Relaxed structures from a DFT study of AlCl3 adsorbed on Al-terminated Al3Ta(110) precovered with 8.6 CH3O per nm²

They can include metastable forms and reference structures, such as a clean host or a free molecule. Learned potentials proposed many of the starting structures, and made any amorphous part.

A slab (Al67C12Cl3H36O12Ta18), relaxed in rev-vdW-DF2 with the first 48 atoms held:
148
Lattice="10.8783 0 0 -2.7196 12.8247 0 0 0 27.5" pbc="T T F"
Al 1.36 2.138 6
Al 4.079 2.138 6
Al 6.799 2.138 6
Al 9.518 2.138 6
Al -1.36 6.412 6
Al 1.36 6.412 6
Al 4.079 6.412 6
Al 6.799 6.412 6
Al -1.36 10.687 6
Al 1.36 10.687 6
Al 4.079 10.687 6
Al 6.799 10.687 6
Al 0 0 7.36
Ta 2.72 0 7.36
Al 5.439 0 7.36
Ta 8.159 0 7.36
Ta 0 4.275 7.36
Al 2.72 4.275 7.36
Ta 5.439 4.275 7.36
Al 8.159 4.275 7.36
Al 0 8.55 7.36
Ta 2.72 8.55 7.36
Al 5.439 8.55 7.36
Ta 8.159 8.55 7.36
Al 1.36 2.138 8.72
Al 4.079 2.138 8.72
Al 6.799 2.138 8.72
Al 9.518 2.138 8.72
Al -1.36 6.412 8.72
Al 1.36 6.412 8.72
Al 4.079 6.412 8.72
Al 6.799 6.412 8.72
Al -1.36 10.687 8.72
Al 1.36 10.687 8.72
Al 4.079 10.687 8.72
Al 6.799 10.687 8.72
Ta 0 0 10.079
Al 2.72 0 10.079
Ta 5.439 0 10.079
Al 8.159 0 10.079
Al 0 4.275 10.079
Ta 2.72 4.275 10.079
Al 5.439 4.275 10.079
Ta 8.159 4.275 10.079
Ta 0 8.55 10.079
Al 2.72 8.55 10.079
Ta 5.439 8.55 10.079
Al 8.159 8.55 10.079
Al 6.783 2.118 11.428
Al 1.374 2.155 11.39
Al 4.1 6.414 11.443
Al 4.08 10.658 11.424
Al 6.806 10.677 11.432
Al 4.049 2.13 11.48
Al 9.503 2.135 11.476
Al -1.349 6.41 11.469
Al 1.363 6.413 11.454
Al 6.81 6.42 11.453
Al -1.358 10.708 11.516
Al 1.346 10.707 11.532
Ta 0.013 4.29 12.717
Ta 5.454 4.27 12.671
Ta 2.719 8.504 12.735
Ta 8.194 8.549 12.72
Ta 2.638 0.018 12.777
Al 2.73 4.298 12.791
Al 0 8.521 12.808
Ta 5.418 12.762 12.832
Al 10.814 0.111 12.92
Al 5.464 8.54 12.908
Al 2.759 12.815 12.895
Al 8.184 4.24 12.983
Al 1.354 2.313 14.016
Al 6.949 2.142 14.102
Al 4.048 10.603 14.136
Al 6.819 10.609 14.129
Al 4.109 6.295 14.191
Al 6.804 6.32 14.211
O 4.269 0.602 14.34
Al 9.58 2.205 14.33
Al 1.382 6.303 14.279
Al 9.488 6.393 14.285
Al 4.319 2.59 14.436
O -0.898 11.827 14.604
Al -1.426 10.026 14.681
Al 1.73 9.351 14.939
O 2.738 2.564 15.401
O 5.438 6.764 15.436
O 2.785 5.855 15.5
O 0.009 6.57 15.543
O 5.766 2.315 15.619
O 8.101 6.077 15.577
H 1.235 11.822 15.605
C 1.745 12.786 15.633
H 0.376 0.052 15.7
O 7.907 10.367 15.733
C -1.287 12.567 15.772
H 2.819 12.667 15.811
H 2.057 0.627 15.867
H 0.383 3.893 15.908
O 0.138 9.697 15.881
O 3.07 10.151 15.919
H 4.687 8.611 16.017
H 6.462 8.433 16.114
O 9.798 2.459 16.344
C 5.503 7.926 16.278
H 4.042 0.588 16.427
H 5.567 4.189 16.527
H 9.729 4.529 16.513
C 6.139 3.252 16.641
H 7.208 3.498 16.558
C -0.424 3.721 16.635
H -1.172 11.967 16.68
C 2.662 2.771 16.826
C 2.99 6.16 16.877
C -0.032 7.004 16.9
H 2.381 3.806 17.038
C 7.86 6.163 16.988
H 3.017 7.253 17.047
H -0.888 7.67 17.06
C 7.515 10.491 17.113
H 3.949 5.734 17.211
H 6.84 5.824 17.204
H 0.886 7.548 17.15
H 6.439 10.7 17.162
H 1.917 2.098 17.271
H 3.64 2.566 17.286
H 7.964 7.202 17.341
H 5.418 7.627 17.335
C 0.14 10.06 17.282
C 3.351 10.351 17.311
H 0.499 11.088 17.426
Cl 7.784 0.274 17.472
H 2.184 5.735 17.489
H 4.43 10.478 17.453
H 5.961 2.807 17.631
H 8.552 5.525 17.551
H -0.118 6.141 17.578
H 7.722 9.548 17.648
H 8.034 11.319 17.614
H -0.025 3.715 17.661
H -0.876 9.974 17.688
H 2.85 11.252 17.699
Al 9.294 1.705 17.92
H 0.792 9.386 17.853
H 3.022 9.475 17.893
Cl 0.172 0.84 18.832
Cl 8.534 3.214 19.256

A slab (Al67C12Cl3H36O12Ta18), relaxed in rev-vdW-DF2 with the first 48 atoms held:
148
Lattice="10.8783 0 0 -2.7196 12.8247 0 0 0 27.5" pbc="T T F"
Al 1.36 2.138 6
Al 4.079 2.138 6
Al 6.799 2.138 6
Al 9.518 2.138 6
Al -1.36 6.412 6
Al 1.36 6.412 6
Al 4.079 6.412 6
Al 6.799 6.412 6
Al -1.36 10.687 6
Al 1.36 10.687 6
Al 4.079 10.687 6
Al 6.799 10.687 6
Al 0 0 7.36
Ta 2.72 0 7.36
Al 5.439 0 7.36
Ta 8.159 0 7.36
Ta 0 4.275 7.36
Al 2.72 4.275 7.36
Ta 5.439 4.275 7.36
Al 8.159 4.275 7.36
Al 0 8.55 7.36
Ta 2.72 8.55 7.36
Al 5.439 8.55 7.36
Ta 8.159 8.55 7.36
Al 1.36 2.138 8.72
Al 4.079 2.138 8.72
Al 6.799 2.138 8.72
Al 9.518 2.138 8.72
Al -1.36 6.412 8.72
Al 1.36 6.412 8.72
Al 4.079 6.412 8.72
Al 6.799 6.412 8.72
Al -1.36 10.687 8.72
Al 1.36 10.687 8.72
Al 4.079 10.687 8.72
Al 6.799 10.687 8.72
Ta 0 0 10.079
Al 2.72 0 10.079
Ta 5.439 0 10.079
Al 8.159 0 10.079
Al 0 4.275 10.079
Ta 2.72 4.275 10.079
Al 5.439 4.275 10.079
Ta 8.159 4.275 10.079
Ta 0 8.55 10.079
Al 2.72 8.55 10.079
Ta 5.439 8.55 10.079
Al 8.159 8.55 10.079
Al 1.39 2.138 11.411
Al 9.541 2.118 11.423
Al 4.092 2.158 11.443
Al 1.339 6.402 11.392
Al 4.083 6.415 11.423
Al 1.345 10.714 11.416
Al 6.815 2.157 11.457
Al 6.816 6.407 11.473
Al 4.075 10.685 11.452
Al 6.802 10.678 11.484
Al -1.346 6.376 11.587
Al -1.364 10.72 11.601
Ta 8.174 0.012 12.713
Ta 2.756 0.108 12.688
Ta 0.05 4.156 12.687
Ta 5.454 4.271 12.719
Ta 2.688 8.55 12.742
Al -0.005 8.539 12.826
Ta 8.16 8.539 12.788
Al 5.449 0.044 12.869
Al 0.025 0.058 12.899
Al 8.185 4.315 12.932
Al 5.436 8.482 12.929
Al 2.739 4.238 12.959
Al 1.341 6.43 13.982
Al 4.001 6.378 14.091
Al 1.355 10.666 14.069
Al 6.838 2.084 14.226
Al 4.072 10.78 14.187
Al 1.397 2.138 14.298
Al 4.112 2.126 14.26
Al 9.549 2.157 14.272
Al 6.788 10.847 14.256
Al 6.694 6.271 14.367
Al 9.264 7.202 14.898
Al -1.638 9.868 14.88
O -0.099 10.855 15.242
O -0.002 6.326 15.313
O 5.494 1.901 15.527
O 8.168 2.329 15.531
O 5.383 10.423 15.475
O 2.63 11.073 15.476
O 0.021 2.004 15.595
O 2.782 2.368 15.591
O 5.099 6.348 15.606
O 8.029 10.974 15.728
O 7.975 6.232 15.827
H -1.023 12.606 15.872
H 0.747 12.576 16.03
H 4.584 8.611 16.067
H 6.357 8.706 16.129
C -0.164 11.983 16.143
H 0.27 4.449 16.176
H 2.882 4.368 16.161
O -1.381 8.563 16.211
C 5.426 9.265 16.316
H 8.857 4.016 16.533
C 0.252 5.509 16.472
H 6.262 0.294 16.612
C 8.076 3.252 16.62
C 2.9 3.362 16.61
H 7.094 3.748 16.592
H 2.632 9.273 16.555
C 2.562 10.37 16.684
C 5.615 1.174 16.754
H 1.224 5.788 16.91
C -0.072 1.577 16.953
C 4.617 6.335 16.952
H 3.537 6.573 16.96
H 0.525 8.321 17.038
H 4.624 0.854 17.104
H 9.954 0.894 17.078
H 3.854 3.228 17.142
C 7.745 11.046 17.13
H -0.526 5.67 17.227
C 7.728 6.355 17.231
H 1.619 10.592 17.213
H -0.26 11.632 17.183
H 0.854 1.071 17.263
H 2.071 3.266 17.329
C -0.499 8.601 17.335
H 3.46 10.666 17.3
H 6.755 11.494 17.281
H 4.757 5.338 17.401
H 5.383 9.567 17.375
H 6.056 1.823 17.527
H 6.946 5.651 17.537
H 7.422 7.381 17.491
H -0.223 2.451 17.61
H 8.187 2.709 17.573
H 5.129 7.078 17.58
H 7.758 10.039 17.578
H -2.38 11.664 17.639
H 8.636 6.115 17.803
H -0.483 9.611 17.772
H -0.846 7.904 18.115
Al 2.966 10.91 19.327
Cl 4.834 11.86 19.471
Cl 2.834 8.835 19.637
Cl 1.261 12.08 19.688

A slab (Al67C12Cl3H36O12Ta18), relaxed in rev-vdW-DF2 with the first 48 atoms held:
148
Lattice="10.8783 0 0 -2.7196 12.8247 0 0 0 27.5" pbc="T T F"
Al 1.36 2.138 6
Al 4.079 2.138 6
Al 6.799 2.138 6
Al 9.518 2.138 6
Al -1.36 6.412 6
Al 1.36 6.412 6
Al 4.079 6.412 6
Al 6.799 6.412 6
Al -1.36 10.687 6
Al 1.36 10.687 6
Al 4.079 10.687 6
Al 6.799 10.687 6
Al 0 0 7.36
Ta 2.72 0 7.36
Al 5.439 0 7.36
Ta 8.159 0 7.36
Ta 0 4.275 7.36
Al 2.72 4.275 7.36
Ta 5.439 4.275 7.36
Al 8.159 4.275 7.36
Al 0 8.55 7.36
Ta 2.72 8.55 7.36
Al 5.439 8.55 7.36
Ta 8.159 8.55 7.36
Al 1.36 2.138 8.72
Al 4.079 2.138 8.72
Al 6.799 2.138 8.72
Al 9.518 2.138 8.72
Al -1.36 6.412 8.72
Al 1.36 6.412 8.72
Al 4.079 6.412 8.72
Al 6.799 6.412 8.72
Al -1.36 10.687 8.72
Al 1.36 10.687 8.72
Al 4.079 10.687 8.72
Al 6.799 10.687 8.72
Ta 0 0 10.079
Al 2.72 0 10.079
Ta 5.439 0 10.079
Al 8.159 0 10.079
Al 0 4.275 10.079
Ta 2.72 4.275 10.079
Al 5.439 4.275 10.079
Ta 8.159 4.275 10.079
Ta 0 8.55 10.079
Al 2.72 8.55 10.079
Ta 5.439 8.55 10.079
Al 8.159 8.55 10.079
Al 1.357 2.139 11.424
Al 6.768 2.148 11.389
Al 1.371 6.403 11.419
Al 4.11 6.414 11.397
Al 6.821 6.415 11.438
Al 4.066 10.667 11.382
Al 9.504 2.148 11.456
Al -1.341 6.422 11.469
Al -1.34 10.686 11.487
Al 6.813 10.698 11.461
Al 4.064 2.174 11.6
Al 1.37 10.655 11.573
Ta 0.02 4.291 12.733
Ta 5.479 4.371 12.688
Ta 2.754 8.434 12.673
Ta 8.174 8.56 12.707
Ta 2.727 0.011 12.806
Al 5.433 0.008 12.814
Ta 5.404 12.801 12.779
Al 2.759 4.353 12.871
Al 5.439 8.488 12.902
Al 0.043 8.622 12.915
Al 10.819 0.056 12.999
Al 8.171 4.25 12.984
Al 6.827 2.075 13.989
Al 4.024 10.672 13.973
Al 1.452 2.346 14.075
Al 9.524 2.198 14.248
Al 6.803 6.427 14.214
Al 9.492 6.418 14.233
Al 6.655 10.531 14.174
Al 1.348 6.438 14.25
Al 4.077 6.395 14.258
O -1.744 12.035 14.469
Al -1.656 10.098 14.685
Al 3.884 1.299 14.885
Al 1.143 11.368 14.905
O 5.45 2.242 15.262
O 2.734 10.523 15.344
O 8.128 6.265 15.543
O -0.035 6.573 15.53
O 5.448 6.644 15.525
H 0.445 0.915 15.56
O 2.705 6.29 15.563
O 2.64 2.381 15.72
C -1.903 12.718 15.734
H 6.202 4.091 15.81
O 7.669 10.201 15.803
O -0.175 10.371 15.867
H -0.534 4.302 16.037
H 4.473 3.875 16.106
H 3.073 8.602 16.059
H 5.442 8.648 16.063
C 5.449 3.382 16.16
H -0.94 12.782 16.243
O 1.344 12.76 16.171
O 9.512 2.394 16.271
H 8.223 12.21 16.338
C 2.966 9.624 16.445
H 8.136 4.387 16.469
C 5.552 7.655 16.525
H 0.544 3.079 16.731
C -0.478 3.452 16.727
C 8.034 5.45 16.719
C -0.125 7.363 16.714
H 0.656 8.132 16.717
H -1.114 7.846 16.751
C 2.658 5.869 16.922
Cl 5.125 12.599 16.925
H 6.54 7.598 16.996
H 3.877 9.935 16.978
H 1.777 5.232 17.089
H 2.125 9.657 17.144
C 2.598 2.401 17.161
H 5.685 3.055 17.183
H 3.568 5.311 17.189
H 7.056 5.598 17.199
C 7.356 10.144 17.204
H 4.775 7.516 17.293
H 6.27 10.153 17.346
C -0.339 10.471 17.302
H 8.82 5.732 17.432
H 2.249 3.371 17.529
C 1.916 12.785 17.493
H 5.308 0.821 17.598
H 1.932 1.617 17.551
H 3.604 2.244 17.568
H -0.012 6.721 17.604
H 2.58 6.746 17.588
H 7.766 9.216 17.633
H -0.804 11.421 17.594
Al 8.918 1.442 17.698
H -0.757 3.763 17.747
H -0.968 9.65 17.661
H 2.517 11.885 17.663
H 0.633 10.401 17.803
H 7.766 11.005 17.755
H 3.836 0.019 18.248
Cl 10.617 0.798 18.868
Cl 7.694 2.706 18.936

A slab (Al67C12Cl3H36O12Ta18), relaxed in rev-vdW-DF2 with the first 48 atoms held:
148
Lattice="10.8783 0 0 -2.7196 12.8247 0 0 0 27.5" pbc="T T F"
Al 1.36 2.138 6
Al 4.079 2.138 6
Al 6.799 2.138 6
Al 9.518 2.138 6
Al -1.36 6.412 6
Al 1.36 6.412 6
Al 4.079 6.412 6
Al 6.799 6.412 6
Al -1.36 10.687 6
Al 1.36 10.687 6
Al 4.079 10.687 6
Al 6.799 10.687 6
Al 0 0 7.36
Ta 2.72 0 7.36
Al 5.439 0 7.36
Ta 8.159 0 7.36
Ta 0 4.275 7.36
Al 2.72 4.275 7.36
Ta 5.439 4.275 7.36
Al 8.159 4.275 7.36
Al 0 8.55 7.36
Ta 2.72 8.55 7.36
Al 5.439 8.55 7.36
Ta 8.159 8.55 7.36
Al 1.36 2.138 8.72
Al 4.079 2.138 8.72
Al 6.799 2.138 8.72
Al 9.518 2.138 8.72
Al -1.36 6.412 8.72
Al 1.36 6.412 8.72
Al 4.079 6.412 8.72
Al 6.799 6.412 8.72
Al -1.36 10.687 8.72
Al 1.36 10.687 8.72
Al 4.079 10.687 8.72
Al 6.799 10.687 8.72
Ta 0 0 10.079
Al 2.72 0 10.079
Ta 5.439 0 10.079
Al 8.159 0 10.079
Al 0 4.275 10.079
Ta 2.72 4.275 10.079
Al 5.439 4.275 10.079
Ta 8.159 4.275 10.079
Ta 0 8.55 10.079
Al 2.72 8.55 10.079
Ta 5.439 8.55 10.079
Al 8.159 8.55 10.079
Al 1.369 2.144 11.383
Al 6.77 2.148 11.445
Al 9.515 2.149 11.417
Al 1.369 6.411 11.431
Al 4.096 6.425 11.438
Al 9.507 6.4 11.439
Al 1.359 10.658 11.439
Al 6.82 10.709 11.439
Al 4.07 2.16 11.541
Al 6.788 6.4 11.461
Al -1.335 10.663 11.48
Al 4.064 10.677 11.478
Ta 2.756 0.024 12.743
Ta 0.014 4.306 12.7
Ta 5.446 4.308 12.732
Ta 8.141 8.521 12.671
Al 2.733 4.4 12.814
Al -0.018 8.485 12.827
Ta 2.687 8.497 12.753
Ta 8.202 0.042 12.935
Al 8.15 4.236 12.94
Al 2.73 12.811 12.912
Al 0.03 0.044 12.982
Al 5.404 8.572 12.976
Al 1.479 2.364 13.99
Al 9.687 2.268 14.094
Al 1.109 10.648 14.097
Al 6.722 10.571 14.094
Al 6.82 2.114 14.155
Al 6.72 6.478 14.233
Al 9.442 6.451 14.206
Al 4.159 10.798 14.24
Al 1.261 6.308 14.283
Al 4.007 6.438 14.295
O -1.583 11.972 14.373
Al -1.645 10.037 14.564
O 5.117 2.817 14.726
O 2.63 9.802 14.792
Al 3.877 1.304 14.901
O 8.076 6.141 15.486
O -0.061 10.121 15.549
H 0.707 0.796 15.572
O 2.52 2.443 15.554
O 2.618 6.035 15.577
O -0.129 6.615 15.562
O 5.374 6.776 15.581
H 4.078 4.264 15.748
O 7.748 10.341 15.699
C -1.567 12.626 15.671
Al 8.596 0.285 15.945
O 9.696 1.851 15.895
C 4.996 3.686 15.884
H 8.073 4.095 15.885
H 5.86 4.349 15.916
H 1.786 8.332 15.936
C 2.617 9.034 16.017
H -0.534 12.708 16.02
H 3.567 8.494 16.077
O 4.282 0.413 16.354
C 8.158 5.057 16.412
H 7.577 8.412 16.435
H -2.189 12.071 16.374
Cl 4.361 11.291 16.538
Cl 7.01 1.747 16.669
H -0.396 3.573 16.69
H -1.173 7.981 16.739
H 4.954 3.093 16.806
C -0.366 7.24 16.825
C 7.378 9.446 16.753
C 2.216 2.587 16.941
H 9.124 5.092 16.919
H 2.508 9.698 16.88
C 9.988 2.655 17.039
C 2.462 5.863 16.981
C 5.452 6.852 17.004
H 6.314 9.575 16.99
C 0.051 10.468 16.954
H 1.517 3.414 17.076
H 0.76 11.293 17.056
H 7.361 5.124 17.166
H 1.458 5.476 17.197
H 0.537 7.733 17.195
H 1.768 1.665 17.341
H 6.481 7.068 17.311
H 3.197 5.149 17.376
H 4.806 7.656 17.394
H -0.925 10.771 17.354
H 3.128 2.797 17.512
H 5.146 5.9 17.468
H 2.593 6.821 17.515
H 0.406 9.604 17.526
H 9.06 2.903 17.572
H -0.663 6.488 17.574
H -0.249 2.094 17.724
H 7.959 9.686 17.658
C 4.409 0.477 17.752
Cl 6.83 12.533 17.923
H 4.742 1.463 18.118
H 2.443 12.571 18.096
H 3.447 0.248 18.254

A slab (Al67C12Cl3H36O12Ta18), relaxed in rev-vdW-DF2 with the first 48 atoms held:
148
Lattice="10.8783 0 0 -2.7196 12.8247 0 0 0 27.5" pbc="T T F"
Al 1.36 2.138 6
Al 4.079 2.138 6
Al 6.799 2.138 6
Al 9.518 2.138 6
Al -1.36 6.412 6
Al 1.36 6.412 6
Al 4.079 6.412 6
Al 6.799 6.412 6
Al -1.36 10.687 6
Al 1.36 10.687 6
Al 4.079 10.687 6
Al 6.799 10.687 6
Al 0 0 7.36
Ta 2.72 0 7.36
Al 5.439 0 7.36
Ta 8.159 0 7.36
Ta 0 4.275 7.36
Al 2.72 4.275 7.36
Ta 5.439 4.275 7.36
Al 8.159 4.275 7.36
Al 0 8.55 7.36
Ta 2.72 8.55 7.36
Al 5.439 8.55 7.36
Ta 8.159 8.55 7.36
Al 1.36 2.138 8.72
Al 4.079 2.138 8.72
Al 6.799 2.138 8.72
Al 9.518 2.138 8.72
Al -1.36 6.412 8.72
Al 1.36 6.412 8.72
Al 4.079 6.412 8.72
Al 6.799 6.412 8.72
Al -1.36 10.687 8.72
Al 1.36 10.687 8.72
Al 4.079 10.687 8.72
Al 6.799 10.687 8.72
Ta 0 0 10.079
Al 2.72 0 10.079
Ta 5.439 0 10.079
Al 8.159 0 10.079
Al 0 4.275 10.079
Ta 2.72 4.275 10.079
Al 5.439 4.275 10.079
Ta 8.159 4.275 10.079
Ta 0 8.55 10.079
Al 2.72 8.55 10.079
Ta 5.439 8.55 10.079
Al 8.159 8.55 10.079
Al 1.39 2.138 11.411
Al 9.541 2.119 11.423
Al 4.093 2.159 11.443
Al 1.339 6.403 11.392
Al 4.083 6.415 11.423
Al 1.345 10.714 11.417
Al 6.815 2.157 11.457
Al 6.816 6.408 11.473
Al 4.075 10.685 11.452
Al 6.801 10.679 11.484
Al -1.346 6.377 11.588
Al -1.364 10.72 11.601
Ta 8.174 0.013 12.712
Ta 2.756 0.109 12.689
Ta 0.05 4.157 12.686
Ta 5.454 4.272 12.719
Ta 2.688 8.551 12.743
Al -0.005 8.541 12.826
Ta 8.16 8.541 12.788
Al 5.449 0.045 12.869
Al 0.025 0.06 12.898
Al 8.185 4.316 12.933
Al 5.436 8.483 12.929
Al 2.739 4.24 12.958
Al 1.339 6.431 13.983
Al 4.001 6.378 14.092
Al 1.356 10.667 14.07
Al 6.839 2.085 14.225
Al 4.073 10.78 14.187
Al 1.397 2.14 14.298
Al 4.112 2.128 14.259
Al 9.549 2.156 14.273
Al 6.788 10.85 14.255
Al 6.694 6.275 14.366
Al 9.263 7.208 14.901
Al -1.637 9.874 14.879
O -0.099 10.861 15.241
O -0.002 6.334 15.316
O 5.493 1.909 15.526
O 8.169 2.329 15.532
O 5.385 10.426 15.475
O 2.631 11.074 15.476
O 0.022 2.004 15.595
O 2.782 2.374 15.59
O 5.096 6.349 15.608
O 8.029 10.982 15.724
O 7.973 6.239 15.828
H -1.019 12.613 15.874
H 0.751 12.578 16.034
H 2.876 4.377 16.149
H 4.587 8.615 16.069
H 6.36 8.712 16.132
C -0.162 11.987 16.144
H 0.266 4.457 16.18
O -1.383 8.571 16.212
C 5.429 9.27 16.318
H 8.856 4.026 16.52
C 0.251 5.517 16.475
H 6.239 0.287 16.606
C 8.078 3.258 16.615
C 2.902 3.373 16.603
H 7.094 3.751 16.589
H 2.637 9.279 16.565
C 2.565 10.377 16.688
C 5.611 1.181 16.753
H 1.224 5.794 16.912
C -0.067 1.591 16.958
C 4.611 6.345 16.953
H 3.533 6.59 16.958
H 0.519 8.329 17.047
H 4.616 0.881 17.111
H 9.956 0.914 17.093
H 3.861 3.246 17.129
C 7.744 11.06 17.126
H -0.525 5.681 17.232
C 7.724 6.356 17.232
H 1.622 10.601 17.218
H -0.261 11.634 17.184
H 0.858 1.083 17.268
H 2.079 3.277 17.328
C -0.505 8.609 17.34
H 3.462 10.678 17.302
H 6.754 11.51 17.272
H 4.744 5.348 17.406
H 5.384 9.574 17.376
H 6.072 1.821 17.521
H 6.936 5.657 17.532
H 7.425 7.383 17.496
H -0.21 2.473 17.607
H 8.195 2.723 17.572
H 5.127 7.087 17.579
H 7.755 10.055 17.578
H -2.382 11.68 17.633
H 8.629 6.106 17.804
H -0.491 9.619 17.776
H -0.856 7.913 18.118
Al 2.983 10.947 19.328
Cl 4.846 11.909 19.453
Cl 2.862 8.876 19.659
Cl 1.271 12.111 19.684

A slab (Al66C12H36O12Ta18), relaxed in rev-vdW-DF2 with the first 48 atoms held:
144
Lattice="10.8783 0 0 -2.7196 12.8247 0 0 0 27.5" pbc="T T F"
Al 1.36 2.138 6
Al 4.079 2.138 6
Al 6.799 2.138 6
Al 9.518 2.138 6
Al -1.36 6.412 6
Al 1.36 6.412 6
Al 4.079 6.412 6
Al 6.799 6.412 6
Al -1.36 10.687 6
Al 1.36 10.687 6
Al 4.079 10.687 6
Al 6.799 10.687 6
Al 0 0 7.36
Ta 2.72 0 7.36
Al 5.439 0 7.36
Ta 8.159 0 7.36
Ta 0 4.275 7.36
Al 2.72 4.275 7.36
Ta 5.439 4.275 7.36
Al 8.159 4.275 7.36
Al 0 8.55 7.36
Ta 2.72 8.55 7.36
Al 5.439 8.55 7.36
Ta 8.159 8.55 7.36
Al 1.36 2.138 8.72
Al 4.079 2.138 8.72
Al 6.799 2.138 8.72
Al 9.518 2.138 8.72
Al -1.36 6.412 8.72
Al 1.36 6.412 8.72
Al 4.079 6.412 8.72
Al 6.799 6.412 8.72
Al -1.36 10.687 8.72
Al 1.36 10.687 8.72
Al 4.079 10.687 8.72
Al 6.799 10.687 8.72
Ta 0 0 10.079
Al 2.72 0 10.079
Ta 5.439 0 10.079
Al 8.159 0 10.079
Al 0 4.275 10.079
Ta 2.72 4.275 10.079
Al 5.439 4.275 10.079
Ta 8.159 4.275 10.079
Ta 0 8.55 10.079
Al 2.72 8.55 10.079
Ta 5.439 8.55 10.079
Al 8.159 8.55 10.079
Al 1.391 2.136 11.412
Al 9.542 2.118 11.422
Al 4.091 2.158 11.442
Al 1.339 6.403 11.39
Al 4.082 6.415 11.422
Al 1.345 10.717 11.434
Al 6.815 2.157 11.455
Al 6.815 6.408 11.47
Al 4.073 10.684 11.46
Al 6.8 10.681 11.48
Al -1.346 6.377 11.586
Al -1.365 10.722 11.596
Ta 8.175 0.014 12.713
Ta 2.754 0.107 12.691
Ta 0.051 4.156 12.685
Ta 5.454 4.271 12.719
Ta 2.687 8.547 12.742
Al -0.004 8.544 12.824
Ta 8.157 8.543 12.785
Al 5.447 0.044 12.867
Al 0.023 0.057 12.898
Al 8.186 4.316 12.931
Al 5.432 8.488 12.927
Al 2.74 4.239 12.957
Al 1.344 6.428 13.979
Al 4.004 6.381 14.088
Al 1.382 10.642 14.112
Al 6.837 2.085 14.219
Al 4.077 10.807 14.208
Al 6.788 10.836 14.247
Al 1.396 2.139 14.291
Al 4.111 2.127 14.256
Al 9.545 2.158 14.266
Al 6.704 6.282 14.356
Al 9.27 7.213 14.886
Al -1.636 9.881 14.862
O -0.109 10.888 15.225
O -0.004 6.325 15.307
O 5.494 1.909 15.528
O 8.165 2.338 15.532
O 5.39 10.417 15.474
O 2.647 11.084 15.464
O 0.019 2.003 15.594
O 2.78 2.372 15.591
O 5.109 6.355 15.601
O 8.027 10.976 15.728
O 7.984 6.255 15.831
H -1.064 12.608 15.881
H 0.709 12.631 15.987
H 0.305 4.439 16.131
H 2.872 4.378 16.141
H 4.514 8.645 16.076
H 6.294 8.668 16.125
C -0.18 12.011 16.127
O -1.353 8.58 16.196
C 5.387 9.263 16.316
H 8.844 4.043 16.507
C 0.237 5.489 16.453
H 6.344 0.361 16.634
C 8.065 3.278 16.602
C 2.9 3.375 16.598
H 7.082 3.775 16.56
C 5.629 1.189 16.755
H 2.611 9.483 16.816
C 2.647 10.588 16.801
H 1.181 5.792 16.935
C 4.637 6.317 16.946
H 0.612 8.409 16.887
C -0.078 1.589 16.953
H 3.55 6.52 16.961
H 4.657 0.788 17.074
H 9.951 0.902 17.08
H 3.862 3.254 17.121
C 7.744 11.03 17.127
H -0.577 5.596 17.179
C 7.743 6.407 17.231
H -0.239 11.656 17.171
H 0.849 1.09 17.273
H 2.079 3.282 17.326
C -0.402 8.621 17.261
H 3.558 10.925 17.317
H 1.776 10.977 17.347
H 6.75 11.473 17.282
H 4.811 5.322 17.388
H 5.354 9.57 17.374
H 5.995 1.87 17.541
H 7.373 7.418 17.464
H -0.237 2.469 17.602
H 8.171 2.754 17.566
H 7.012 5.663 17.569
H 5.131 7.072 17.575
H 7.764 10.019 17.564
H -2.386 11.65 17.642
H -0.406 9.616 17.733
H 8.671 6.251 17.801
H -0.664 7.877 18.031
